Calculated properties

HSE06 hybrid DFT predicts that interstitial hydrogen near the interface of a pseudomorphic Si0.5Ge0.5 layer on Si(001) (1.4 Å inside Si0.5Ge0.5 from interface 1, neighbours 1 Ge + 1 Si (charge +1) and 1 Si (charge -1)) (remark: one site in one model; a metastable level; its depth differs with its charge; this method missed its lab check; includes rebonding) has a vertical level above valence band of Si0.5Ge0.5 (charge +1 to 0) of 0.54 eV, a relaxation energy after the vertical transition (charge +1 to 0) of 0.07 eV, a vertical level above valence band of Si0.5Ge0.5 (charge 0 to +1) of 0.42 eV, a relaxation energy after the vertical transition (charge 0 to +1) of 0.05 eV and a mass-weighted displacement ΔQ between the charge states (+1/0) of 7.8 amu^½ Å.
HSE06 hybrid DFT gives a regular Si-Si bond near the interface of SiO2 on Si0.5Ge0.5(001) strained to Si (1.6 Å into the Si0.5Ge0.5 from interface 1, at a site bonded to 1 Ge + 1 O + 2 Si) (remark: one site in one model; one charge is only metastable; this method missed its lab check; includes rebonding) a vertical level above valence band of Si0.5Ge0.5 (charge +1 to 0) of 0.18 eV, a relaxation energy after the vertical transition (charge +1 to 0) of 1.57 eV and a mass-weighted displacement ΔQ between the charge states (+1/0) of 11.0 amu^½ Å.